Calculated properties

DD-PBE0 on HSE06 geometries run on monoclinic HfO2 [P21/c], C on O's site next to Sn on Hf's site, charge -1, spin 1/2, on the O site with 4 Hf at a mean 2.20 Å, about C1 symmetry, nucleus: O with 3 Hf at 2.08 to 2.14 Å, 2.68 Å from the atom with the most spin (remark: this charge is never the stable one) finished: ¹⁷O hyperfine coupling (Axx + Ayy + Azz)/3 = -13.7 MHz, ¹⁷O anisotropic HFCC A_aniso (A∥ = A_iso + 2A_aniso) = -7.38 MHz, ¹⁷O quadrupolar coupling constant CQ = 1.56 MHz, spin-up minus spin-down electron count in the atom's Voronoi cell = 0.045 electrons
PBEsol on HSE06 geometries run on HfZrO4 [Pc], S on O's site, polar orthorhombic phase, Hf and Zr in alternate (001) planes, charge +3, spin 1/2, on the O site with 2 Hf and 1 Zr at a mean 2.11 Å, about C1 symmetry, nucleus: O with 1 S at 2.06 Å, 2 Hf at 2.21 to 2.35 Å and 2 Zr at 2.30 to 2.37 Å, 2.06 Å from the atom with the most spin (remark: this charge is never the stable one) finished: ¹⁷O hyperfine coupling (Axx + Ayy + Azz)/3 = -67.6 MHz, ¹⁷O anisotropic HFCC A_aniso (A∥ = A_iso + 2A_aniso) = -41.5 MHz, ¹⁷O quadrupolar coupling constant CQ = -4.74 MHz, spin-up minus spin-down electron count in the atom's Voronoi cell = 0.259 electrons
r2SCAN on HSE06 geometries run on quartz (SiO2) [#154], F–S defect pair (F_O–S_O), charge 0, spin 1/2, about C1 symmetry, nucleus: O with 2 Si at 1.60 to 1.61 Å, 2.97 Å from the atom with the most spin (remark: this charge is never the stable one; in a test radical the isotropic part was over 25% off the all-electron value) finished: ¹⁷O hyperfine coupling (Axx + Ayy + Azz)/3 = -60.4 MHz, ¹⁷O anisotropic HFCC A_aniso (A∥ = A_iso + 2A_aniso) = -7.50 MHz
DD-PBE0 on HSE06 geometries run on rutile GeO2 [#136], N–N defect pair (N_O–N_O), charge 0, spin 1, about C2h symmetry, nucleus: O with 3 Ge at 1.88 to 1.92 Å, 2.69 Å from the atom with the most spin, mean of 4 alike finished: ¹⁷O hyperfine coupling (Axx + Ayy + Azz)/3 = -3.28 MHz, ¹⁷O anisotropic HFCC A_aniso (A∥ = A_iso + 2A_aniso) = -1.73 MHz, ¹⁷O quadrupolar coupling constant CQ = 7.84 MHz, spin-up minus spin-down electron count in the atom's Voronoi cell = 0.018 electrons
r2SCAN on HSE06 geometries run on rock-salt MgO, B–B defect pair (B_Mg–B_Mg), charge +1, spin 1/2, about C2 symmetry, nucleus: O with 6 Mg at 2.01 to 2.15 Å, 4.04 Å from the atom with the most spin, mean of 2 alike (remark: this charge is never the stable one; in a test radical the isotropic part was over 25% off the all-electron value) finished: ¹⁷O hyperfine coupling (Axx + Ayy + Azz)/3 = -1.57 MHz, ¹⁷O anisotropic HFCC A_aniso (A∥ = A_iso + 2A_aniso) = -0.41 MHz
HSE06 hybrid DFT run on hexagonal La2O3, C dopant on an O site, charge 0, spin 1, on the O site with 6 La at a mean 2.73 Å, about C2h symmetry, nucleus: O with 4 La at 2.36 to 2.43 Å, 4.6 Å from the atom with the most spin, mean of 4 alike finished: ¹⁷O hyperfine coupling (Axx + Ayy + Azz)/3 = -0.45 MHz, ¹⁷O anisotropic HFCC A_aniso (A∥ = A_iso + 2A_aniso) = -0.24 MHz, ¹⁷O quadrupolar coupling constant CQ = -0.48 MHz, electric field gradient asymmetry parameter = 0.17, spin-up minus spin-down electron count in the atom's Voronoi cell = 0.003 electrons, l = 1 component of the spin population in the atom's PAW sphere = 0.002 electrons
r2SCAN on HSE06 geometries run on rutile SnO2, Cr dopant on a Sn site, charge 0, spin 1, about D2h symmetry, nucleus: O with 3 Sn at 2.05 to 2.06 Å, 3.63 Å from the atom with the most spin, mean of 4 alike (remark: in a test radical the isotropic part was over 25% off the all-electron value) finished: ¹⁷O hyperfine coupling (Axx + Ayy + Azz)/3 = -0.25 MHz, ¹⁷O anisotropic HFCC A_aniso (A∥ = A_iso + 2A_aniso) = -0.11 MHz
DD-PBE0 on HSE06 geometries run on cubic Y2O3 [Ia-3], Bi on Y's site, charge -3, spin 1/2, on the Y site with 6 O at a mean 2.28 Å, about C1 symmetry, nucleus: O with 4 Y at 2.23 to 2.33 Å, 3.49 Å from the atom with the most spin (remark: this charge is never the stable one) finished: ¹⁷O hyperfine coupling (Axx + Ayy + Azz)/3 = -13.4 MHz, ¹⁷O anisotropic HFCC A_aniso (A∥ = A_iso + 2A_aniso) = -3.17 MHz, ¹⁷O quadrupolar coupling constant CQ = -1.20 MHz, spin-up minus spin-down electron count in the atom's Voronoi cell = 0.037 electrons
PBEsol on HSE06 geometries run on beta-Ga2O3 [#12], Mn dopant on a Ga site, charge -1, spin 5/2, on the Ga site with 6 O at a mean 2.00 Å, about Cs symmetry, nucleus: O with 2 Ga at 1.80 to 1.89 Å and 1 Mn at 2.09 Å, 2.09 Å from the atom with the most spin, mean of 2 alike finished: ¹⁷O hyperfine coupling (Axx + Ayy + Azz)/3 = -9.66 MHz, ¹⁷O anisotropic HFCC A_aniso (A∥ = A_iso + 2A_aniso) = -1.05 MHz, ¹⁷O quadrupolar coupling constant CQ = -4.56 MHz, spin-up minus spin-down electron count in the atom's Voronoi cell = 0.075 electrons
HSE06 hybrid DFT run on α-Al2O3, Nb dopant on an Al site, charge +1, spin 1/2, about C1 symmetry, nucleus: O with 3 Al at 1.84 to 2.01 Å and 1 Nb at 1.99 Å, 1.99 Å from the atom with the most spin finished: ¹⁷O hyperfine coupling (Axx + Ayy + Azz)/3 = -0.91 MHz, ¹⁷O anisotropic HFCC A_aniso (A∥ = A_iso + 2A_aniso) = -7.42 MHz, ¹⁷O quadrupolar coupling constant CQ = 1.79 MHz, electric field gradient asymmetry parameter = 0.42, spin-up minus spin-down electron count in the atom's Voronoi cell = 0.059 electrons, l = 1 component of the spin population in the atom's PAW sphere = 0.019 electrons
HSE06 hybrid DFT run on monoclinic ZrO2 [#14], In dopant on a Zr site, charge 0, spin 1/2, about C1 symmetry, nucleus: O with 3 Zr at 2.18 to 2.30 Å and 1 In at 2.20 Å, 2.63 Å from the atom with the most spin (remark: a lower, rearranged state exists) finished: ¹⁷O hyperfine coupling (Axx + Ayy + Azz)/3 = -1.46 MHz, ¹⁷O anisotropic HFCC A_aniso (A∥ = A_iso + 2A_aniso) = -4.05 MHz, ¹⁷O quadrupolar coupling constant CQ = -1.39 MHz, electric field gradient asymmetry parameter = 0.12, spin-up minus spin-down electron count in the atom's Voronoi cell = 0.021 electrons, l = 1 component of the spin population in the atom's PAW sphere = 0.020 electrons
HSE06 hybrid DFT run on zircon-type HfSiO4, Y dopant on a Hf site, charge 0, spin 1/2, about C1 symmetry, nucleus: O with 1 Si at 1.66 Å and 2 Hf at 2.20 to 2.28 Å, 2.31 Å from the atom with the most spin (remark: the defect's images may have set the spin's place) finished: ¹⁷O hyperfine coupling (Axx + Ayy + Azz)/3 = -50.1 MHz, ¹⁷O anisotropic HFCC A_aniso (A∥ = A_iso + 2A_aniso) = -55.0 MHz, ¹⁷O quadrupolar coupling constant CQ = 4.16 MHz, electric field gradient asymmetry parameter = 0.89, spin-up minus spin-down electron count in the atom's Voronoi cell = 0.330 electrons, l = 0 projected spin population in the atom's PAW sphere = 0.008 electrons
PBEsol on HSE06 geometries run on zincite (ZnO), Na–S defect pair (Na_Zn–S_O), charge 0, spin 1/2, about C3v symmetry, nucleus: O with 4 Zn at 1.96 to 1.98 Å, 3.21 Å from the atom with the most spin, mean of 3 alike (remark: this charge is never the stable one; not a gapped ground state in this method) finished: ¹⁷O hyperfine coupling (Axx + Ayy + Azz)/3 = -4.02 MHz, ¹⁷O anisotropic HFCC A_aniso (A∥ = A_iso + 2A_aniso) = -6.00 MHz, spin-up minus spin-down electron count in the atom's Voronoi cell = 0.039 electrons
PBEsol on HSE06 geometries run on zinc-blende BN, C–O defect pair (C_B–O_N), charge +1, spin 1/2, about C3v symmetry, nucleus: O with 3 B at 1.53 Å, part of the defect, 2.16 Å from the atom with the most spin finished: ¹⁷O hyperfine coupling (Axx + Ayy + Azz)/3 = -113 MHz, ¹⁷O anisotropic HFCC A_aniso (A∥ = A_iso + 2A_aniso) = -13.6 MHz, ¹⁷O quadrupolar coupling constant CQ = 6.94 MHz, spin-up minus spin-down electron count in the atom's Voronoi cell = 0.087 electrons
DD-PBE0 on HSE06 geometries run on antiferrodistortive SrTiO3, vanadium dopant on a Ti site, charge 0, spin 1/2, about C1 symmetry, nucleus: O with 1 Ti at 1.89 Å, 1 V at 2.02 Å and 2 Sr at 2.69 to 2.70 Å, 2.02 Å from the atom with the most spin (remark: some of the distortion may be the host's own) finished: ¹⁷O hyperfine coupling (Axx + Ayy + Azz)/3 = 1.36 MHz, ¹⁷O anisotropic HFCC A_aniso (A∥ = A_iso + 2A_aniso) = -0.46 MHz, ¹⁷O quadrupolar coupling constant CQ = -1.34 MHz, spin-up minus spin-down electron count in the atom's Voronoi cell = -0.009 electrons